Simulation summary

According to DFT (PBEsol), diffusion of the Sc vacancy along the coincidence interface of Al3Sc(111) with N-terminated TiN(111) (1:4 heterointerface supercell, azimuthal angle 0°, misfit strain of -3.4% and -3.4% accommodated in TiN) (remark: the same calculation in r2SCAN missed its lab check; an idealized interface) has a migration energy along [10-1] of 2.64 eV, a migration energy along [-12-1] of 2.64 eV, a lowest activation energy for migration along the boundary minus that in the bulk of -0.88 eV and a migration barrier in the easiest direction minus the bulk's, plus the segregation energy of -1.14 eV.
According to DFT (PBEsol), Pca2₁ ZrO2 with Y on 3.12% and Nb on 3.12% of the cation sites (zero external stress, one Zr30YNbO64 SQS supercell, one domain, index 1 for the long axis and 3 for the polar axis, pointing along P relative to fluorite) (remark: not checked against measurements) has an e33 piezoelectric coefficient of -1.59 C m⁻², an e31 piezoelectric coefficient of -1.70 C m⁻², an e32 piezoelectric coefficient of -1.82 C m⁻², an e15 piezoelectric coefficient of -0.27 C m⁻² and an e24 piezoelectric coefficient of 0.80 C m⁻².
At the optB88-vdW//rev-vdW-DF2 level, AlHCl_ads → AlCl_ads + H_ads on aluminum-terminated RuAl(100) (remark: the same calculation in rev-vdW-DF2 missed its lab check) shows an E_TS − E_IS, with the adsorbed reactant as initial state of 0.80 eV.
At the r²SCAN+rVV10 level, adsorbed Si2Cl6 on a bare α-Al2O3 (0001) surface (non-dissociative adsorption, θ = 0.73 nm⁻²) (remark: at best metastable, as a reacted form is lower in r2SCAN+rVV10) shows a net Bader charge of the adsorbate of -0.01 e and a vacuum level shift ΔE_vac due to adsorption of -0.62 eV.
According to hybrid DFT (HSE06), interstitial H in a stack of monoclinic HfO2(010) between W(110) electrodes (3.8 Å inside the electrode from interface 1, 9.4×10¹³ per cm²) (remark: one site in one model) has a QTAIM atomic charge of H of -0.57 e.
At the r²SCAN on HSE06 geometries level, v_N-Mg_Si in β-Si3N4 (charge 0, spin 1/2, on the N site with 3 Si at a mean 1.73 Å, about Cs symmetry, nucleus: Si with 3 N at 1.69 Å, 3.42 Å from the atom with the most spin) (remark: this charge is never the stable one; the isotropic part lacks core polarization) shows an A_iso(²⁹Si) of -150 MHz and an anisotropic ²⁹Si hyperfine constant b (A∥ = a + 2b) of -19.1 MHz.
According to LC-ωPBE-D3(BJ)/SMD//B3LYP-D4, the aqueous cleavage of the Si-Si bond of Si(OSiH3)(SiH3)(OH)-SiH3 (a cluster model of silicon with oxygen) by HF2⁻ (with 3 extra explicit water molecules and 1 M etchant, via an associative route) (remark: this method missed its lab check) has an overall free-energy barrier ΔG‡ (25 °C, largest climb from the reactants or any earlier minimum) of 71.7 kJ mol⁻¹ and a log10(k_Eyring/s⁻¹) per bond at 25 °C with 1 mol/L etchant of 0.2.
At the LAK on r²SCAN geometries level, a Zn atom (neighbours O at 1.94, 1.98, 2.17 and 2.26 Å; nearest metal Ga at 2.72 Å; 2.15 Å from the defect) at an O vacancy (charge +1; the missing O was bonded to 1 In, 1 Ga and 2 Zn; nearest metals Zn at 2.2 Å, Ga at 2.3 Å, In at 2.5 Å, Zn at 2.7 Å and Zn at 2.9 Å) in amorphous phase of In-Ga-Zn-O with 1:1:2 cation stoichiometry (remark: a learned potential made the glass; this form is never the stable one in HSE06) shows a s-projected atomic spin population (PAW sphere) of 0.024 electrons, an atomic p spin population (PAW sphere) of 0.027 electrons and a local d spin magnetization in the PAW sphere of 0.023 electrons.
At the r²SCAN ΔSCF on r²SCAN+rVV10 geometries level, a surface O atom (bonded to H and 2 Hf; 0.3 Å below the adsorbate-free surface's top heavy atom) beside the adsorbed product of the step O-H* + Hf(OtBu)4 → O-Hf(OtBu)3* + tBuOH on hydroxylated monoclinic HfO2(-111), with 2.3 terminal OH and 2.3 bridging OH per nm² (coverage 0.76 per nm²) (remark: its lab check passed, but had no case like this; the product may have lower forms) shows an O 1s core-electron binding energy (CEBE) from the adsorbate-free substrate's vacuum level on a scale anchored to one measured line of 536.25 eV, an O 1s CLS relative to the substrate component of 1.04 eV, an O 1s initial-state shift vs. the substrate line of 0.20 eV and a relaxation contribution to the O 1s chemical shift with respect to the substrate peak of 0.84 eV.
According to RPBE//r²SCAN+rVV10, the reaction Zr(NMe2)4 → C8H23N4Zr* + H* (by C-H scission, on the surface's metal atoms; Zr(NMe2)4 = tetrakis(dimethylamido)zirconium) on bare TiN(100) (1.16 nm² cell) (remark: not checked against measurements) has a ΔE_rxn (separated reactants → adsorbed products) of 0.96 eV.
According to BEEF-vdW on rev-vdW-DF2 geometries, an ordered monolayer of the phosphonic acid C4H11O3P (R-PO(OH)2 → RPO3* + H2, R = butyl) on pristine Mo(110) (molecular coverage 4.09 nm⁻², 2 per periodic cell) (remark: this kind of calculation missed its lab check; such changes were mostly too negative) has a work-function modification Δϕ due to the coating of -1.21 eV.
At the binary-encounter-Bethe (BEB) theory on Hartree-Fock orbitals with an ωB97M-V threshold level, gaseous Zn(NiPr2) (name: (diisopropylamido)zinc) (remark: not checked against measurements) shows a σ_ion (total, electron impact, 50 eV) of 19.6 Å², a σ_ion (total, electron impact, 70 eV) of 20.9 Å², a σ_ion (total, electron impact, 100 eV) of 20.5 Å², a σ_ion (total, electron impact, 200 eV) of 16.6 Å², a σ_ion (total, electron impact, 500 eV) of 10.0 Å² and a σ_ion (total, electron impact, 1000 eV) of 6.20 Å².
According to ωB97X-D3(BJ), the transition state of the gas-phase ligand exchange NiCp2 + AlCl3 → NiCpCl + AlCpCl2 (on the triplet potential energy surface, elementary step 1 of 2) has a Ni–C separation for the bond that undergoes scission in the reaction of 2.12 angstrom, a Mayer bond order (MBO) of the Ni–C bond cleaved during the reaction of 1.22, an Al–Cl separation for the bond that undergoes scission in the reaction of 2.13 angstrom, a Mayer bond order (MBO) of the Al–Cl bond cleaved during the reaction of 1.05, a Ni–Cl separation for the bond created by the reaction of 3.14 angstrom and a Mayer bond order of the new Ni–Cl bond made by the reaction of 0.10.
At the a collision-limit estimate on ωB97M-V//PBE0-D3(BJ) level, the gas-phase reaction Zr(NMe2)3(OiPr) → Zr(NMe2)2(OiPr) + NMe2 (remark: not checked against measurements) shows an upper limit of log10 k∞ (k∞ in s⁻¹) at 200 °C of -20.5, an upper limit of log10 k∞ (k∞ in s⁻¹) at 300 °C of -13.5 and an upper limit of log10 k∞ (k∞ in s⁻¹) at 400 °C of -8.5.
According to TASK on r²SCAN geometries, P-4m2 Si3Ge containing P_Si substitutional defects at 7.5×10²⁰ cm⁻³ (2.08% of all Si sites) (ordered alloy, periodic array of neutral dopants, site beside 4 Si, at the undoped r2SCAN lattice, site symmetry -42m, no spin-orbit coupling) (remark: not checked against measurements; another form is close in energy, and other methods may prefer it) has a number of delocalised electrons contributed per dopant of 1.
At the r²SCAN+rVV10 level, one He atom in hydrogenated amorphous silicon carbonitride (SiCN:H) with 39% H (modelled as Si36N22C28H54) (at one cell's bottleneck, in a ring of 13 Si, 10 C and 3 N atoms, centred 1.98 Å from the nearest atom of the undisturbed glass, closest contact He to H 2.04 Å, at the transition state) (remark: the glass is a bond-switching model) shows a harmonic vibrational frequency of the guest's highest mode with the glass atoms frozen of 340 cm^-1 and a 2nd highest harmonic frequency of the guest (host atoms fixed) of 210 cm^-1.